First-principles data

ZnSc2SeS3 [Cm, monoclinic]; r2SCAN (remark: without LO-TO splitting); highest zone-center phonon: 346 cm-1
AlB2-type NbB2 [P6/mmm]; PET-OMAD-S (machine-learned potential); bulk modulus: 253 GPa
Pd3NiSi2 [P-4m2]; LDA; volume: 14.0 Å³/atom
CsLiS (cesium lithium sulfide) [P-6m2, hexagonal]; PBEsol+D3 (remark: doubtful); hole mass (harmonic mean over directions): 1.351 m_e
ZnHfF6 (zinc hafnium fluoride) [Fm-3m, cubic]; HSE06; calculated smallest direct gap: 9.107 eV
RuB (ruthenium boride) [P63/mmc, hexagonal]; r2SCAN; density: 9.164 g/cm³; mean distance to the nearest neighbour: 2.186 Å; lattice constant a: 2.855 Å; lattice constant c: 5.744 Å; shortest distance from Ru to another atom: 2.186 Å
RuPtO4 (ruthenium platinum oxide) [Cmmm, orthorhombic]; MS1; density of states within about 0.2 eV of the Fermi level: 0.552 states/eV per atom
HfPt2O6 (hafnium platinum oxide) [P-31m, trigonal]; PBEsol (remark: without LO-TO splitting); highest zone-center phonon: 741 cm-1